{"formula": "isolated neutral Si–Au atom pair", "case": "state: lowest found, energy reference: free atoms", "xc": "scalar-relativistic PBE0", "remark": "not checked against measurements", "interatomic potential energy U(r) at r = 2 Å [eV]": -2.472}
{"formula": "isolated neutral Fe–Br atom pair", "case": "state: lowest found, energy reference: free atoms", "xc": "scalar-relativistic LDA", "remark": "not checked against measurements", "interatomic potential energy U(r) at r = 0.25 Å [eV]": 9408.0, "interatomic potential energy U(r) at r = 0.3 Å [eV]": 6182.0, "interatomic potential energy U(r) at r = 0.35 Å [eV]": 4174.1, "interatomic potential energy U(r) at r = 0.4 Å [eV]": 2833.3, "interatomic potential energy U(r) at r = 0.45 Å [eV]": 1994.3, "interatomic potential energy U(r) at r = 0.5 Å [eV]": 1452.8}
{"formula": "isolated neutral B–V atom pair", "case": "state: lowest found, energy reference: free atoms", "xc": "scalar-relativistic CCSD(T)", "remark": "not checked against measurements", "interatomic potential energy U(r) at r = 0.1 Å [eV]": 8468.8, "interatomic potential energy U(r) at r = 0.125 Å [eV]": 5948.3, "interatomic potential energy U(r) at r = 0.15 Å [eV]": 4389.0, "interatomic potential energy U(r) at r = 0.2 Å [eV]": 2589.9, "interatomic potential energy U(r) at r = 0.25 Å [eV]": 1623.4, "interatomic potential energy U(r) at r = 0.3 Å [eV]": 1067.2}
{"formula": "isolated neutral Cl–Ir atom pair", "case": "state: lowest found, energy reference: free atoms", "xc": "scalar-relativistic CCSD(T)", "remark": "not checked against measurements; lacks spin-orbit coupling, which matters here", "interatomic potential energy U(r) at r = 1 Å [eV]": 131.5, "interatomic potential energy U(r) at r = 1.1 Å [eV]": 80.32, "interatomic potential energy U(r) at r = 1.2 Å [eV]": 49.00, "interatomic potential energy U(r) at r = 1.3 Å [eV]": 29.35, "interatomic potential energy U(r) at r = 1.4 Å [eV]": 16.81, "interatomic potential energy U(r) at r = 1.5 Å [eV]": 8.784}